Task: estimate the ωB97X-D3(BJ) result for the gas-phase reaction TiF₄ + H₂O₂ → Ti(OOH)F₃ + HF.
Answer: d(Ti-F) for the reacting bond of reactant 1 1.74 Å, Mayer bond order of the reacting Ti-F bond in the first reactant 0.98, first reactant's Hirshfeld charge on titanium 0.84 e, bond distance d(H–O) (reactant 2, reacting bond) 0.97 Å and Mayer bond order in reactant 2 of the H–O bond involved in the reaction 0.98

Q: What does ωB97X-D3(BJ) give for the transition state for formation of Ti(SiH₃)F₃ and HF from TiF₄ and SiH₄ by homogeneous vapor-phase silylation (singlet path)?
A: The breaking Ti–F bond length is 2.05 Å, the MBO of the breaking Ti–F bond is 0.43, the breaking H–Si bond length is 1.90 Å, the MBO of the breaking H–Si bond is 0.25, the Ti-Si distance (forming bond) is 2.72 Å and the Mayer bond order between the bond-forming Ti and Si atoms is 0.72.